DFT results

- niobium(IV) oxide (NbO2) (P2_1/c, monoclinic), (001) surface plane, 10.1 Å film: LDA EA 4.61 eV
- RuBiO4 (P21/c), (001) surface, 3.7 Å film: r²SCAN surface energy per unit area 0.57 J/m^2
- Ag8Sc(110) surface (I4/mmm, tetragonal), 12.2 Å film: HISS (remark: doubtful: it includes the strain energy of another functional's geometry) surface energy per unit area 0.81 J/m^2
- MgLuAlO4 (R3m), (11-20) surface, 5.0 Å film: HISS calculated E_g^dir 5.298 eV
- Pd2In (Pnma), (001) surface, 8.2 Å film: HSE12s average DOS within approximately ±0.2 eV of the Fermi level 0.278 states/eV per atom
- 1T-hafnium(IV) selenide (P-3m1, trigonal), ultrathin sheet, 2 layers: r2SCAN+D3(BJ) cleavage energy E_cl 0.36 J/m^2
- K3Sb2 (C2/c, monoclinic), potassium-site calcium (14-fold site), 1 in 18: MS0 (remark: doubtful: the average over energy may be far from the value at the Fermi level itself, and can even change the other way) average DOS within approximately ±0.4 eV of the Fermi level 0.611 states/eV per atom
- Zn6Mg6Ca (P6/mmm, hexagonal), neutral antisite calcium on the zinc sublattice, 39-atom cell, from the pure elements: r²SCAN ΔE_f 1.44 eV
- Ba2Mg2Sb2O (P63/mmc), neutral Sb vacancy, 42-atom cell: DD-RSH-CAM (remark: doubtful) calculated widest band gap in the vicinity of the Fermi level 0.870 eV, total spin magnetic moment of the cell 0.500 μ_B, largest local spin magnetic moment μ_spin 0.011 μ_B
- Hg4BeTe5 (Cm, monoclinic): HSEsol calculated E_g^dir 0.439 eV
- Zr9Hf3O4 (R32, rhombohedral), neutral oxygen-site vacancy (next to 3 Hf and 3 Zr), 32-atom cell: r²SCAN average DOS within approximately ±0.4 eV of the Fermi level 0.574 states/eV per atom
- LaYNiCu (F-43m), (110) surface, 7.3 Å film: optB88-vdW work function 2.50 eV
- Co3CuS8 (R-3): LDA average DOS within approximately ±0.4 eV of the Fermi level 0.562 states/eV per atom
- MgPb2Se3 (P-3m1), (10-10) surface, 7.2 Å film: SG4 ionization potential (IP) 4.69 eV
- orthorhombic bismuth manganese trioxide: PBEsol+DMFT largest paramagnetic-state d-shell local moment at long times 3.882 μ_B, largest instantaneous d-electron local moment 4.005 μ_B
- CuRu3Ti4 (Pmmm, orthorhombic): r²SCAN a 3.071 Å, lattice constant b 4.323 Å, c 8.661 Å